{"formula": "low-density a-InGaZnO4 (ρ = 4.75 g/cm³)", "case": "Zn atom (bonded to 4 O; 3.83 Å from the defect) at interstitial H (charge -1; as H on metal; nearest metals Ga at 1.6 Å, Zn at 2.4 Å, Ga at 3.3 Å, Zn at 3.4 Å and Zn at 3.5 Å)", "xc": "LAK on r2SCAN geometries", "remark": "such values missed their lab check; a learned potential made the glass; usually not the lowest form at this charge", "C_Q (e²qQ/h) of ⁶⁷Zn [MHz]": 24.5}